Computed values

Q: What does rSCAN give for hexagonal ScCuSi in P6₃/mmc (-1.6% biaxial strain in the (0001) plane)?
A: The volume per atom is 15.7 Å³/atom.

Q: What does r2SCAN+SOC give for CuSi in Immm?
A: The volume per atom is 13.8 Å³/atom.